Within strained cells' levels (r2SCAN, without spin-orbit coupling), CdBe2Se3 (space group Fdd2) is found to have a deformation potential constant E1 for electrons of 4.9 eV.
ordoñezite (zinc antimonate) was studied in strained cells' levels (r2SCAN, without spin-orbit coupling), where its deformation potential constant E1 for electrons equals 10.0 eV.
bismuth rhodium sulfide (BiRhS) (space group P213, #198) was studied in strained cells' levels (r2SCAN, without spin-orbit coupling), where its deformation potential constant E1 for electrons equals 3.4 eV.
Pb2Bi2Te4S (space group P-3m1, #164) was studied in strained cells' levels (r2SCAN, without spin-orbit coupling), where its deformation potential constant E1 for electrons equals 3.7 eV.